Computed values

| compound | case | method | remark | result |
|---|---|---|---|---|
| body-centred cubic W(110) / Cl / body-centred cubic W(110) stack with Cl at 7 × 10¹⁴ cm⁻² | bottom-to-top order, close-packed directions parallel | r²SCAN | an idealized interface; a lower structure may exist | Bader charge of interlayer Cl, averaged over atoms -0.75 e; nearest-neighbor Cl-W distance (shortest) 2.42 Å |
| CsCl-type NiAl(110)–Cl–CsCl-type NiAl(110) junction with 6.9 Cl atoms per nm² | bottom-to-top order, close-packed directions parallel | r²SCAN | an idealized interface | Bader charge of interlayer Cl, averaged over atoms -0.76 e; nearest-neighbor Cl-Al distance (shortest) 2.30 Å; nearest-neighbor Cl-Ni distance (shortest) 2.36 Å |
| the C11b MoSi2(110) / 2.8 Cl atoms per nm² / C11b MoSi2(110) junction | listed from the bottom up, close-packed rows parallel | r²SCAN | an idealized interface | Bader charge of interlayer Cl, averaged over atoms -0.82 e; nearest-neighbor Cl-Si distance (shortest) 2.38 Å; nearest-neighbor Cl-Mo distance (shortest) 2.47 Å |
| the Si-terminated fluorite NiSi2(111) / 8 Cl atoms per nm² / Si-terminated fluorite NiSi2(111) junction | listed from the bottom up, close-packed rows parallel, the two leads aligned | r²SCAN | an idealized interface | Bader charge of interlayer Cl, averaged over atoms -0.76 e; nearest-neighbor Cl-Si distance (shortest) 2.07 Å; nearest-neighbor Cl-Ni distance (shortest) 3.63 Å |
| hcp Ru(10-10) on both sides of 6.9 Cl atoms per nm² | bottom-to-top order, close-packed directions parallel | r²SCAN | an idealized interface | Bader charge of interlayer Cl, averaged over atoms -0.50 e; nearest-neighbor Cl-Ru distance (shortest) 2.25 Å |
| C40 TaSi2(0001) homojunction at an interfacial Cl coverage of 6.7 atoms nm⁻² | bottom-to-top order, close-packed directions parallel | r²SCAN | an idealized interface | Bader charge of interlayer Cl, averaged over atoms -0.65 e; nearest-neighbor Cl-Si distance (shortest) 2.79 Å; nearest-neighbor Cl-Ta distance (shortest) 2.41 Å |
| C40 NbSi2(0001) homojunction at an interfacial Cl coverage of 6.7 atoms nm⁻² | bottom-to-top order, close-packed directions parallel | r²SCAN | an idealized interface | Bader charge of interlayer Cl, averaged over atoms -0.65 e; nearest-neighbor Cl-Si distance (shortest) 2.57 Å; nearest-neighbor Cl-Nb distance (shortest) 2.45 Å |
| junction of (110)-oriented bcc tungsten and (111)-oriented fcc copper with 7 atoms of chlorine per nm² between them | from bottom to top, interface supercell of 14:18 surface cells, strain no more than 1.3%, close-packed rows 6° off those of the crystal before | r²SCAN | an idealized interface | Bader charge of interlayer Cl, averaged over atoms -0.59 e; nearest-neighbor Cl-Cu distance (shortest) 2.23 Å; nearest-neighbor Cl-W distance (shortest) 2.37 Å |
| junction of two fcc Rh(111) electrodes with 3.6 Cl atoms per nm² between them | stacking from bottom to top, close-packed rows parallel, leads aligned | r²SCAN | an idealized interface | Bader charge of interlayer Cl, averaged over atoms -0.39 e; nearest-neighbor Cl-Rh distance (shortest) 2.31 Å |